SrNiGe3 in I4mm; DFT (PBEsol); in-plane ρ_0 × λ (⊥ c) 14.00 10⁻¹⁶ Ω m²; ρ_0 × λ (∥ c) 20.32 10⁻¹⁶ Ω m²; VRH Poisson's ratio 0.274; polycrystalline longitudinal elastic wave velocity v_l 4.728 km/s; transverse elastic wave velocity in the polycrystal 2.637 km/s; Θ_D (elastic) 330.1 K
indium monoselenide (InSe) in C2/m, No. 12, [001] axis strained uniaxially by -3%; rVV10 (remark: doubtful: it relaxed to a cell whose proportions differ from the given one's by over 8%); softest optical mode frequency at q = 0 (negative if unstable) 47.27 cm^-1
Ti2WMoS2Se6 in Pmm2, +2% biaxial strain in the (010) plane; HISS+SOC; DOS within ~0.4 eV of E_F 0.239 states/eV per atom
MgBe2SeS2 in Cc, +2.4% uniaxial strain along [001]; HSE06+BSE; refractive index n at 589 nm with electron-hole interaction 2.425
IrBiTe in Pca21; BEEF-vdW (remark: doubtful: the gap is so narrow that the bands may be inverted); hole effective mass m_h* harmonically averaged over directions 0.248 m_0
NaGaSe2 in I-42d, No. 122; PET-MAD-S 1.6 (machine-learned potential); enthalpy of formation -1.02 eV per atom
antimony selenobromide (SbSeBr) in Cmc21, No. 36; r2SCAN+D3(BJ); average volume per atom 29.9 A^3/atom
zinc-blende ZnS in F-43m, No. 216, -1% (110) biaxial strain; evGW0@r2SCAN; calculated smallest direct gap 3.765 eV [experiment: ZnS (sphalerite, F-43m): band gap 3.8 eV (p-type)]
Cu3CdZn2Te6 in P3m1; DFT (PBEsol) (remark: without LO-TO splitting); highest Γ-point phonon frequency 195 cm^-1
LaLuSi2O7 in C2, No. 5; DFT-LDA (remark: doubtful); hole effective mass m_h* harmonically averaged over directions 1.892 m_0
WPt2 in Immm, at 4 GPa; DFT (PBEsol); DOS within ~0.2 eV of E_F 0.540 states/eV per atom; Fermi-surface average of v_F 5.790 10⁵ m/s
silver aluminate (AgAlO2) in Pna21, No. 33, strained +3.6% in shear between [001] and [010]; DD-RSH-CAM (remark: doubtful: differences from other cells or methods may come from unequal k-meshes, smearings or other settings); calculated smallest direct gap 4.270 eV
Sc4Au3Tl in R-3m, at 3 GPa; r2SCAN+D3(BJ)-ATM; DOS within ~0.2 eV of E_F 0.685 states/eV per atom
AlGaSe5 in I-4, No. 82; HSE06 hybrid DFT; bulk modulus B_0 20 GPa
SrCuGe in P63/mmc, No. 194, +0.8% (11-20) biaxial strain; r2SCAN meta-GGA; softest optical mode frequency at q = 0 (negative if unstable) 66.84 cm^-1
CdNi2AuN in P4/mmm, No. 123; DFT-LDA; DOS within ~0.2 eV of E_F 0.788 states/eV per atom